Relaxed structures from a DFT study of these cases:
- an O vacancy with added H near the interface of Al2O3 on Ga-terminated GaAs(001)
- an O vacancy near the interface of Al2O3 on Ga-terminated GaAs(001)

They can include metastable forms and reference structures, such as a clean host or a free molecule. Learned potentials proposed many of the starting structures, and made any amorphous part.

A periodic cell (Al56As48Ga56H3O95, charge +1), relaxed in HSE06:
258
Lattice="11.3358 0 0 0 11.3358 0 -0.0466 0.1965 31.2178" pbc="T T T"
Ga 8.641 8.687 0.162
Ga 8.134 2.754 0.287
Ga 2.563 8.808 0.254
Ga 0.105 11.255 0.316
Ga 5.668 5.451 0.375
Ga 5.256 0.475 0.497
Ga 2.921 3.011 0.905
As 9.781 4.302 1.412
As 6.999 7.259 1.443
As 1.242 7.146 1.497
As 4.071 10.078 1.709
As 9.87 10.058 1.741
As 1.325 1.454 1.813
As 6.941 1.464 1.898
As 4.36 4.434 2.103
Ga 8.411 5.764 2.916
Ga 11.193 2.984 3.018
Ga 5.582 8.619 2.996
Ga 2.659 5.864 3.097
Ga 11.273 8.54 3.063
Ga 8.433 0.044 3.206
Ga 2.74 0.093 3.241
Ga 5.709 2.939 3.411
As 9.816 7.135 4.445
As 9.831 1.566 4.513
As 1.296 4.358 4.482
As 4.148 7.254 4.478
As 1.305 9.974 4.548
As 6.976 9.959 4.532
As 4.169 1.503 4.637
As 7.136 4.451 4.595
Ga 11.245 0.109 5.92
Ga 5.574 5.817 5.907
Ga 11.234 5.765 5.921
Ga 8.422 8.544 5.918
Ga 5.601 0.07 5.995
Ga 2.716 2.957 5.961
Ga 8.475 2.966 5.993
Ga 2.762 8.623 5.965
As 4.176 4.378 7.328
As 1.332 7.184 7.342
As 9.835 10.005 7.317
As 1.321 1.505 7.367
As 7.025 1.531 7.36
As 9.871 4.362 7.403
As 6.993 7.179 7.372
As 4.173 10.012 7.4
Ga 8.446 0.092 8.749
Ga 2.751 0.097 8.796
Ga 5.582 2.947 8.762
Ga 11.257 2.918 8.8
Ga 2.767 5.784 8.756
Ga 8.411 5.755 8.79
Ga 5.595 8.6 8.802
Ga 11.261 8.615 8.767
As 4.183 1.518 10.185
As 9.842 1.484 10.209
As 1.362 4.349 10.151
As 6.998 4.338 10.217
As 4.163 7.195 10.209
As 9.831 7.196 10.176
As 1.345 10.008 10.226
As 7.038 10.029 10.171
Ga 11.287 5.776 11.54
Ga 5.629 0.098 11.582
Ga 2.74 2.928 11.573
Ga 8.394 2.871 11.622
Ga 5.591 5.792 11.619
Ga 8.426 8.614 11.606
Ga 11.276 0.1 11.65
Ga 2.761 8.594 11.674
As 9.892 4.317 12.913
As 4.131 4.355 12.965
As 1.317 7.131 13.049
As 6.979 7.254 13.04
As 4.249 10.04 13.027
As 9.871 9.977 13.049
As 1.367 1.539 13.052
As 6.982 1.467 13.096
Ga 8.488 5.762 14.232
Ga 2.875 0.156 14.419
Ga 5.477 2.947 14.396
Ga 11.266 2.99 14.437
Ga 2.749 5.703 14.453
Ga 11.299 8.587 14.496
Ga 8.434 11.331 14.475
Ga 5.548 8.624 14.573
As 6.989 4.44 15.565
As 9.866 1.495 15.799
As 9.84 7.032 15.821
As 1.582 9.959 15.772
As 4.019 7.188 15.886
As 4.109 1.636 15.979
As 1.346 4.31 15.973
As 7.094 9.959 16.055
Ga 8.205 2.89 16.888
Ga 0.227 0.192 16.962
Ga 5.641 5.82 17.037
Ga 5.811 0.383 17.186
Ga 8.224 8.049 17.313
Ga 0.142 5.959 17.352
Ga 2.388 2.703 17.589
Ga 2.648 8.504 17.629
O 6.964 1.768 17.883
O 6.667 7.203 17.924
O 0.911 7.656 17.914
H 5.054 4.775 18.064
O 1.292 1.236 18.18
O 11.173 10.409 18.401
O 8.67 3.697 18.463
O 4.811 11.16 18.672
O 9.447 8.051 18.825
O 4.256 8.315 18.752
Al 11.137 8.719 18.813
O 2.853 3.833 19.009
O 11.229 5.057 18.963
O 2.295 9.994 19.217
Al 7.561 2.404 19.476
Al 5.865 7.564 19.531
Al 1.105 11.306 19.549
Al 10.031 3.789 19.664
Al 3.973 9.769 19.718
Al 5.254 0.726 20.075
O 6.387 3.732 20.105
Al 4.409 3.935 20.085
Al 1.38 4.689 20.131
O 9.181 2.177 20.184
O 4.98 6.076 20.224
O 6.952 0.683 20.296
O 0.36 3.126 20.34
O 1.836 6.525 20.288
O 7.416 6.833 20.347
Al 8.926 7.676 20.525
O 6.054 9.227 20.488
O 0.028 8.592 20.59
O 4.387 2.151 20.665
O 10.935 11.263 20.725
Al 7.293 5.134 20.817
O 9.055 4.683 20.935
Al 3.46 6.534 20.949
O 1.886 0.884 21.03
O 8.795 9.332 21.147
Al 7.422 10.49 21.21
O 4.313 10.953 21.16
Al 9.79 1.088 21.318
O 3.14 4.615 21.264
O 3.658 8.411 21.308
Al 0.464 7.002 21.393
Al 10.493 9.794 21.621
Al 0.93 2.214 21.697
Al 3.43 1.141 21.814
O 0.413 5.19 21.773
O 9.939 6.942 21.815
Al 5.099 9.37 22.141
O 8.599 0.247 22.211
Al 10.053 5.196 22.387
O 6.826 5.209 22.544
O 10.767 1.861 22.588
O 3.588 6.493 22.844
O 6.514 10.342 22.832
O 2.152 2.792 22.854
O 1.233 7.662 22.943
Al 2.921 8.164 22.949
O 5.986 7.896 22.991
Al 2.956 4.499 23.074
O 6.758 2.117 23.295
Al 5.404 6.167 23.278
O 10.938 9.981 23.266
O 4.048 0.868 23.44
Al 7.287 3.8 23.547
O 9.094 3.874 23.46
O 3.79 9.566 23.532
O 4.646 4.366 23.562
Al 7.752 0.251 23.767
Al 9.859 2.37 24.002
O 10.737 5.776 24.129
Al 7.013 8.872 24.084
H 8.943 7.009 24.171
O 1.58 0.761 24.349
Al 5.417 1.578 24.27
Al 0.556 7.045 24.447
O 8.332 10 24.459
Al 0.46 10.747 24.53
Al 3.114 10.961 24.5
Al 1.571 2.627 24.664
O 2.031 4.456 24.668
O 8.511 7.578 24.819
O 8.813 1.284 24.858
O 11.144 2.97 25.016
O 5.343 6.291 25.027
O 1.84 9.782 25.139
O 6.493 0.405 25.192
O 6.826 4.219 25.175
Al 5.025 4.435 25.313
Al 9.606 9.275 25.428
O 4.737 2.616 25.484
Al 10.715 4.633 25.473
O 11.091 8.2 25.537
O 6.072 8.95 25.638
O 1.911 6.991 25.667
O 10.624 10.738 25.848
O 4.048 11.43 25.962
Al 5.802 7.311 26.339
Al 1.392 8.574 26.332
Al 7.805 1.084 26.428
O 2.054 2.342 26.44
O 9.258 5.109 26.355
Al 2.175 5.334 26.432
Al 5.635 10.513 26.409
O 3.846 4.797 26.548
Al 3.742 1.777 26.612
Al 8.82 7.02 26.655
Al 7.524 4.492 26.788
O 0.438 5.007 26.832
O 7.897 2.712 27.031
O 7.209 6.476 27.001
O 8.918 8.832 27.031
O 4.554 7.221 27.572
Al 10.526 11.057 27.564
O 6.659 11.477 27.621
O 9.047 0.625 27.826
Al 0.822 2.288 27.788
O 5.977 4.424 27.817
O 2.124 9.054 27.847
O 4.824 9.827 27.891
O 0.68 0.543 28.037
O 10.596 3.081 28.064
O 9.887 6.85 28.06
O 4.343 1.693 28.241
Al 10.312 5.092 28.156
Al 4.409 5.492 28.153
O 2.597 5.501 28.403
Al 8.941 2.593 28.458
Al 3.758 8.527 28.455
O 11.015 9.661 28.499
O 8.504 4.454 28.744
Al 9.66 8.524 28.777
Al 4.812 11.325 28.787
Al 1.418 10.379 28.954
O 1.837 2.855 29.122
Al 7.666 11.419 29.23
Al 6.799 4.779 29.316
O 3.015 11.309 29.32
Al 3.12 1.734 29.547
Al 1.666 4.647 29.6
O -0.003 5.263 29.651
O 8.406 9.796 29.685
O 5.336 5.772 29.756
O 8.229 1.815 29.907
O 3.526 8.394 30.126
O 5.995 11.425 30.095
H 10.733 0.905 30.362
O 9.788 7.729 30.49
O 1.17 10.141 30.721
O 3.961 1.996 31.046
O 6.887 4.268 30.976
O 2.216 4.587 31.186
Ga 10.824 6.265 31.181

A periodic cell (Al56As48Ga56H3O95, charge +1), relaxed in HSE06:
258
Lattice="11.3358 0 0 0 11.3358 0 -0.0466 0.1965 31.2178" pbc="T T T"
Ga 8.647 8.698 0.176
Ga 2.527 8.83 0.25
Ga 8.149 2.753 0.252
O 1.735 4.092 0.266
Ga 5.785 5.485 0.319
Ga 0.104 11.26 0.323
Ga 5.254 0.478 0.519
Ga 2.852 2.906 1.011
As 9.796 4.291 1.391
As 1.24 7.149 1.49
As 7.043 7.26 1.479
As 4.08 10.053 1.71
As 9.873 10.063 1.751
As 1.318 1.33 1.925
As 6.959 1.474 1.881
As 4.366 4.446 1.97
Ga 8.441 5.74 2.922
Ga 11.203 2.965 2.999
Ga 2.683 5.844 3.048
Ga 5.591 8.6 3.003
Ga 11.277 8.534 3.064
Ga 8.433 0.047 3.209
Ga 5.692 2.967 3.348
Ga 2.769 11.343 3.309
As 9.832 7.12 4.448
As 9.835 1.561 4.514
As 1.317 4.344 4.452
As 4.153 7.224 4.468
As 6.983 9.952 4.53
As 4.192 1.504 4.618
As 7.128 4.434 4.579
As 1.308 9.917 4.592
Ga 11.248 0.096 5.918
Ga 2.726 2.943 5.942
Ga 11.258 5.745 5.906
Ga 5.581 5.801 5.901
Ga 8.431 8.532 5.912
Ga 5.614 0.069 5.987
Ga 8.466 2.948 5.984
Ga 2.775 8.57 5.983
As 4.182 4.36 7.323
As 9.842 9.99 7.318
As 1.33 1.494 7.356
As 7.033 1.515 7.367
As 9.878 4.347 7.383
As 1.341 7.147 7.357
As 7 7.167 7.364
As 4.183 9.996 7.385
Ga 2.757 0.076 8.78
Ga 8.453 0.074 8.752
Ga 5.587 2.933 8.757
Ga 11.261 2.905 8.786
Ga 8.422 5.741 8.774
Ga 2.776 5.754 8.765
Ga 5.607 8.592 8.795
Ga 11.272 8.597 8.76
As 4.188 1.494 10.171
As 9.848 1.473 10.203
As 1.363 4.324 10.156
As 7.01 4.325 10.206
As 4.173 7.183 10.2
As 9.84 7.179 10.166
As 1.353 9.994 10.221
As 7.045 10.015 10.178
Ga 11.286 5.759 11.535
Ga 5.635 0.092 11.581
Ga 11.279 0.087 11.641
Ga 2.743 2.889 11.562
Ga 8.398 2.857 11.618
Ga 5.603 5.78 11.603
Ga 8.443 8.595 11.6
Ga 2.777 8.583 11.665
As 4.152 4.315 12.932
As 9.891 4.303 12.916
As 1.325 7.12 13.034
As 6.994 7.235 13.028
As 4.255 10.036 13.028
As 9.873 9.975 13.047
As 1.367 1.516 13.055
As 6.983 1.464 13.101
Ga 8.474 5.732 14.24
Ga 2.879 0.146 14.43
Ga 5.482 2.945 14.416
Ga 11.266 2.972 14.433
Ga 2.749 5.646 14.391
Ga -0.017 8.592 14.476
Ga 5.602 8.643 14.548
Ga 8.428 11.324 14.48
As 6.994 4.421 15.615
As 9.865 1.483 15.801
As 4.099 7.104 15.762
As 9.829 7.055 15.777
As 1.599 9.94 15.792
As 4.104 1.63 15.996
As 1.361 4.3 15.952
As 7.099 9.969 16.08
Ga 8.182 2.83 16.928
Ga 0.212 0.173 16.967
Ga 5.673 5.844 17.085
Ga 5.763 0.355 17.247
Ga 0.12 5.972 17.258
Ga 8.272 8.064 17.337
Ga 2.766 8.319 17.428
Ga 2.364 2.682 17.592
O 6.935 1.744 17.934
O 6.673 7.268 17.915
O 0.981 7.619 17.875
H 4.985 4.888 18.132
O 1.249 1.246 18.188
O 11.093 10.44 18.415
O 8.619 3.659 18.493
O 4.22 8.37 18.658
O 4.711 11.122 18.681
O 11.199 5.036 18.845
O 9.542 8.022 18.789
Al 11.233 8.735 18.755
O 2.783 3.765 19.091
O 2.093 9.971 19.404
Al 7.478 2.429 19.546
Al 5.936 7.733 19.545
Al 1.04 11.358 19.58
Al 9.92 3.907 19.712
Al 3.749 9.642 19.814
Al 1.283 4.721 19.986
Al 5.212 0.566 20.118
Al 4.379 3.741 20.118
O 6.292 3.764 20.117
O 2.079 6.43 20.205
O 6.91 0.69 20.346
O 5.238 6.231 20.327
O 7.49 7.011 20.322
O 9.06 2.337 20.387
O 0.271 3.21 20.402
Al 9.033 7.718 20.538
O 6.094 9.312 20.511
O 11.295 8.497 20.562
O 4.369 2.031 20.676
Al 7.026 5.36 20.772
O 10.887 11.314 20.769
O 8.984 4.986 20.856
O 1.826 0.938 21.029
Al 3.659 6.56 21.034
O 8.804 9.411 21.021
O 3.766 8.37 21.201
Al 7.382 10.476 21.235
O 4.208 10.883 21.218
O 3.456 4.638 21.339
Al 0.841 7.096 21.262
Al 9.727 1.147 21.38
O 0.265 5.437 21.521
Al 10.443 9.807 21.543
Al 0.895 2.259 21.707
Al 3.376 1.086 21.828
O 9.778 7.236 22.197
Al 5.002 9.282 22.188
O 8.591 0.218 22.254
Al 9.966 5.364 22.339
O 10.763 1.857 22.647
O 6.775 5.271 22.551
O 2.171 2.815 22.818
O 1.229 7.698 22.887
O 6.472 10.333 22.872
O 3.619 6.489 22.952
Al 3.119 4.469 23.073
O 5.983 7.889 23.061
O 6.716 2.138 23.304
O 9.04 3.92 23.341
O 10.87 9.684 23.254
Al 5.429 6.181 23.406
O 4.013 0.871 23.469
Al 7.234 3.84 23.519
O 3.752 9.425 23.62
O 4.727 4.347 23.745
Al 10.937 7.67 23.654
Al 7.703 0.311 23.779
Al 2.78 7.9 23.754
Al 9.834 2.498 24.015
O 10.681 5.901 23.992
Al 6.972 8.926 24.117
H 8.56 6.893 24.2
O 1.508 0.74 24.264
Al 5.375 1.633 24.302
Al 0.396 10.725 24.443
O 2.069 4.473 24.549
O 8.303 10.058 24.51
Al 3.099 10.916 24.474
Al 1.548 2.632 24.613
O 8.808 1.354 24.844
O 8.395 7.602 24.83
O 11.161 3.144 24.956
O 1.756 9.751 25.021
O 6.467 0.46 25.209
O 6.894 4.271 25.187
O 5.36 6.308 25.155
Al 10.856 4.868 25.373
O 2.3 7.215 25.42
O 10.977 8.192 25.423
Al 5.088 4.455 25.532
Al 9.53 9.37 25.528
O 4.771 2.632 25.601
O 6.072 8.989 25.693
O 10.621 10.774 25.811
O 4.002 11.417 25.948
Al 2.247 5.489 26.002
Al 1.32 8.5 26.182
O 9.379 5.204 26.321
Al 7.814 1.136 26.424
O 2.043 2.335 26.372
Al 5.86 7.357 26.431
Al 5.632 10.561 26.432
Al 3.714 1.744 26.63
O 3.736 4.888 26.654
O 0.615 5.283 26.711
Al 8.88 7.057 26.659
Al 7.629 4.546 26.777
O 7.937 2.764 27.021
O 7.284 6.499 27.057
O 8.882 8.866 27.073
Al 10.564 11.126 27.54
O 4.563 7.251 27.605
O 6.723 11.485 27.612
O 2.049 9.028 27.725
O 9.106 0.705 27.787
Al 0.87 2.325 27.767
O 5.984 4.479 27.762
O 4.794 9.862 27.886
O 0.717 0.578 28.008
O 10.674 3.19 27.976
O 9.977 6.929 28.042
Al 10.434 5.181 28.096
O 4.315 1.646 28.258
Al 4.452 5.548 28.272
Al 9.018 2.64 28.417
Al 3.693 8.551 28.391
O 10.994 9.721 28.481
O 8.573 4.511 28.669
Al 9.666 8.57 28.806
Al 1.401 10.35 28.933
Al 4.751 11.294 28.858
O 1.845 2.853 29.129
O 2.966 5.413 29.1
Al 6.898 4.859 29.248
Al 7.669 11.456 29.23
O 2.971 11.295 29.349
Al 3.097 1.725 29.569
O 0.073 5.329 29.604
O 5.621 5.997 29.718
O 8.42 9.84 29.703
Al 1.692 4.582 29.817
O 8.28 1.847 29.864
O 3.442 8.517 30.057
O 5.993 11.443 30.1
H 10.762 0.969 30.393
O 9.785 7.743 30.488
O 1.117 10.128 30.705
O 6.911 4.24 30.887
O 3.924 1.971 31.075
Ga 10.843 6.261 31.161

A periodic cell (Al56As48Ga56H3O95, net moment 1 μB), relaxed in HSE06:
258
Lattice="11.3358 0 0 0 11.3358 0 -0.0466 0.1965 31.2178" pbc="T T T"
O 1.733 4.086 0.242
Ga 8.666 8.697 0.156
Ga 2.566 8.822 0.232
Ga 8.159 2.746 0.254
Ga 5.799 5.498 0.316
Ga 0.13 11.255 0.319
Ga 5.26 0.471 0.49
Ga 2.858 2.905 0.981
As 9.81 4.292 1.385
As 1.253 7.151 1.473
As 7.064 7.265 1.483
As 4.098 10.053 1.708
As 9.892 10.055 1.743
As 1.333 1.334 1.923
As 6.961 1.463 1.875
As 4.369 4.444 1.954
Ga 8.457 5.741 2.917
Ga 11.215 2.968 2.994
Ga 2.69 5.845 3.036
Ga 5.608 8.603 3.003
Ga 11.293 8.53 3.056
Ga 8.445 0.043 3.197
Ga 5.698 2.968 3.334
Ga 2.783 11.346 3.303
As 9.846 7.122 4.45
As 9.844 1.562 4.509
As 1.327 4.349 4.452
As 4.161 7.226 4.464
As 6.996 9.956 4.533
As 4.202 1.508 4.618
As 7.135 4.435 4.572
As 1.319 9.921 4.588
Ga 11.257 0.099 5.916
Ga 2.735 2.947 5.942
Ga 11.268 5.748 5.909
Ga 5.59 5.803 5.898
Ga 8.442 8.534 5.914
Ga 5.625 0.075 5.989
Ga 8.473 2.952 5.98
Ga 2.784 8.575 5.982
As 4.19 4.366 7.326
As 9.85 9.996 7.321
As 1.337 1.5 7.358
As 7.041 1.523 7.37
As 9.883 4.351 7.385
As 1.348 7.155 7.361
As 7.006 7.169 7.366
As 4.19 10.004 7.389
Ga 2.764 0.087 8.79
Ga 8.461 0.082 8.758
Ga 5.594 2.939 8.766
Ga 11.267 2.911 8.792
Ga 8.428 5.745 8.783
Ga 2.786 5.764 8.771
Ga 5.609 8.595 8.8
Ga 11.276 8.604 8.77
As 4.193 1.507 10.185
As 9.855 1.48 10.212
As 1.369 4.336 10.158
As 7.013 4.333 10.216
As 4.177 7.192 10.213
As 9.84 7.188 10.177
As 1.357 10.004 10.227
As 7.047 10.023 10.178
Ga 11.295 5.771 11.546
Ga 5.636 0.092 11.593
Ga 2.752 2.917 11.577
Ga 8.403 2.865 11.631
Ga 5.608 5.79 11.623
Ga 8.436 8.605 11.613
Ga 11.287 0.096 11.657
Ga 2.772 8.592 11.683
As 9.896 4.317 12.922
As 4.147 4.348 12.961
As 6.986 7.254 13.049
As 4.254 10.04 13.041
As 1.379 1.536 13.057
As 6.99 1.461 13.107
As 1.324 7.128 13.055
As 9.876 9.975 13.055
Ga 8.489 5.761 14.247
Ga 2.887 0.165 14.441
Ga 5.487 2.949 14.412
Ga 11.278 2.99 14.441
Ga 2.776 5.705 14.453
Ga 11.304 8.588 14.505
Ga 8.433 11.316 14.496
Ga 5.545 8.615 14.594
As 6.993 4.445 15.587
As 9.872 1.494 15.797
As 9.833 7.045 15.832
As 1.579 9.97 15.782
As 4 7.204 15.898
As 4.118 1.647 15.999
As 1.358 4.318 15.965
As 7.085 9.956 16.085
Ga 8.223 2.89 16.899
Ga 0.223 0.2 16.978
Ga 5.616 5.831 17.048
Ga 5.816 0.398 17.234
Ga 0.16 5.979 17.337
Ga 8.201 8.026 17.349
Ga 2.377 2.723 17.614
Ga 2.642 8.591 17.689
O 7.002 1.771 17.892
O 0.902 7.684 17.908
H 5.012 4.762 18.034
O 6.662 7.166 17.964
O 1.289 1.239 18.191
O 11.167 10.416 18.43
O 8.708 3.678 18.47
O 4.309 8.397 18.65
O 4.797 11.227 18.7
Al 11.107 8.711 18.813
O 11.245 5.079 18.933
O 9.428 8.014 18.864
O 2.82 3.879 19.015
O 2.322 9.989 19.214
Al 7.544 2.434 19.503
Al 5.804 7.621 19.55
Al 1.116 11.291 19.557
Al 10.017 3.881 19.703
Al 4.018 9.75 19.795
Al 5.211 0.783 20.119
O 6.372 3.774 20.061
Al 4.372 4.038 20.09
Al 1.363 4.751 20.142
O 4.915 6.054 20.222
O 6.921 0.75 20.326
O 9.117 2.319 20.343
O 1.874 6.587 20.296
O 0.329 3.167 20.363
O 7.332 6.915 20.415
O 6.067 9.304 20.456
Al 8.874 7.694 20.576
O 0.008 8.619 20.58
O 4.349 2.224 20.701
Al 7.203 5.198 20.793
O 10.89 11.285 20.779
O 9.02 4.933 20.866
O 1.852 0.882 21.007
Al 3.46 6.685 21.046
O 8.738 9.373 21.107
O 3.834 8.436 21.164
Al 7.33 10.499 21.215
O 4.277 11.013 21.189
O 3.079 4.65 21.289
Al 9.729 1.123 21.367
Al 0.56 7.076 21.41
Al 10.409 9.794 21.587
Al 0.888 2.199 21.676
O 0.281 5.295 21.654
Al 3.385 1.177 21.824
O 9.934 7.177 22.022
O 8.557 0.239 22.238
Al 5.025 9.258 22.247
Al 9.956 5.287 22.406
O 6.675 5.148 22.497
O 10.767 1.827 22.635
O 2.151 2.736 22.827
O 3.541 6.554 22.919
O 6.47 10.312 22.853
Al 2.961 4.469 23.043
O 1.061 7.689 23.015
O 6.035 7.857 23.05
O 6.663 2.094 23.275
O 9.012 3.826 23.307
Al 5.36 6.173 23.341
H 8.274 6.169 23.346
O 10.753 9.685 23.326
O 3.98 0.851 23.464
Al 7.223 3.775 23.506
O 3.727 9.403 23.604
O 4.596 4.37 23.653
Al 7.653 0.345 23.766
Al 10.68 7.639 23.827
Al 2.65 7.922 23.795
Al 9.836 2.445 24.008
O 10.646 5.841 24.026
Al 7.124 8.868 24.098
O 1.488 0.681 24.283
Al 5.327 1.609 24.292
Al 0.379 10.662 24.477
Al 3.079 10.892 24.457
Al 1.524 2.563 24.616
O 1.998 4.439 24.561
O 8.239 10.188 24.58
O 8.779 7.821 24.696
O 8.754 1.387 24.848
O 11.148 3.081 24.964
O 1.766 9.686 25.012
O 5.301 6.278 25.092
O 6.417 0.489 25.22
O 6.817 4.211 25.151
Al 5.007 4.449 25.427
Al 10.875 4.806 25.39
O 4.683 2.64 25.536
O 2.321 7.182 25.47
Al 9.481 9.385 25.509
O 11.026 8.181 25.571
O 6.108 8.953 25.633
O 10.608 10.778 25.829
O 3.985 11.391 25.937
Al 2.236 5.46 26.013
Al 1.338 8.465 26.231
O 9.394 5.132 26.321
Al 5.854 7.33 26.349
Al 7.787 1.146 26.422
O 2.02 2.295 26.375
Al 5.645 10.522 26.379
Al 8.965 7.098 26.503
Al 3.695 1.722 26.607
O 3.741 4.866 26.646
Al 7.609 4.57 26.707
O 0.62 5.232 26.736
O 7.344 6.504 26.819
O 7.916 2.778 27.036
O 8.881 8.909 27.103
O 4.609 7.237 27.587
Al 10.533 11.082 27.559
O 6.677 11.491 27.617
O 9.07 0.681 27.801
Al 0.855 2.295 27.775
O 6.038 4.532 27.776
O 2.084 9.018 27.753
O 4.825 9.84 27.853
O 0.691 0.553 28.026
O 10.669 3.16 27.989
O 9.95 6.913 27.991
Al 10.405 5.171 28.084
O 4.342 1.674 28.221
Al 4.496 5.54 28.256
Al 9.008 2.655 28.421
Al 3.74 8.541 28.392
O 11.008 9.696 28.513
O 8.613 4.514 28.722
Al 9.661 8.542 28.764
Al 4.828 11.315 28.774
Al 1.42 10.352 28.918
O 1.856 2.833 29.117
O 3.026 5.378 29.112
Al 7.691 11.455 29.216
Al 6.939 4.856 29.268
O 3.018 11.289 29.288
Al 3.128 1.712 29.534
O 0.093 5.338 29.577
O 5.675 6.022 29.722
O 8.422 9.844 29.714
Al 1.708 4.572 29.787
O 8.288 1.85 29.873
O 3.503 8.481 30.066
O 6.007 11.452 30.085
H 10.769 0.966 30.405
O 9.781 7.722 30.464
O 1.173 10.148 30.703
O 6.908 4.228 30.905
O 3.928 1.964 31.056
Ga 10.855 6.254 31.132
